DFT results

Crystal  Space group  Case  Functional  Interatomic distance for the most elongated Cu–Cu neighbor pair under 0% tensile strain [angstrom]  Interatomic distance for the most elongated Cu–Cu neighbor pair under 1% tensile strain [angstrom]  Interatomic distance for the most elongated Cu–Cu neighbor pair under 2.5% tensile strain [angstrom]  Interatomic distance for the most elongated Cu–Cu neighbor pair under 5% tensile strain [angstrom]  Interatomic distance for the most elongated Cu–Cu neighbor pair under 6.2% tensile strain [angstrom]  Interatomic distance for the most elongated Cu–Cu neighbor pair under 6.8% tensile strain [angstrom]
copper (Cu)  Fm-3m  ordered alloy with lead at a site fraction x = 1/16 on the copper sublattice, neutral Cu15Pb cell of symmetry Im-3m, in tension along [110], other stresses relaxed  DFT (r2SCAN)  2.495  2.526  2.573  2.659  2.702  2.724